DFT results

- HfSrGeO5 [No. 15], mobile electrons: r2SCAN with spin–orbit coupling Seebeck coefficient at room temperature and a carrier concentration of 1e+18 cm⁻³ -392 μV/K, Seebeck coefficient at room temperature and a carrier concentration of 1e+19 cm⁻³ -202 μV/K, Seebeck coefficient at room temperature and a carrier concentration of 1e+20 cm⁻³ -64 μV/K
- InYBa2O5 [No. 36], mobile electrons: r2SCAN with spin–orbit coupling Seebeck coefficient at 600 K and a carrier concentration of 1e+18 cm⁻³ -473 μV/K, Seebeck coefficient at 600 K and a carrier concentration of 1e+19 cm⁻³ -279 μV/K, Seebeck coefficient at 600 K and a carrier concentration of 1e+20 cm⁻³ -112 μV/K
- V2MnBaK2O8 [No. 164]: r2SCAN+U (remark: has imaginary modes) wavenumber of the most imaginary phonon mode -36 cm-1, phonon cutoff frequency 961 cm-1, frequency of the uppermost LO branch as q → 0 955 cm-1
- Sn2B2O5 [No. 1], mobile electrons: HSE06 with spin–orbit coupling Seebeck coefficient at 900 K and a carrier concentration of 1e+18 cm⁻³ -680 μV/K, Seebeck coefficient at 900 K and a carrier concentration of 1e+19 cm⁻³ -482 μV/K, Seebeck coefficient at 900 K and a carrier concentration of 1e+20 cm⁻³ -286 μV/K, Seebeck coefficient at 900 K and a carrier concentration of 1e+21 cm⁻³ -104 μV/K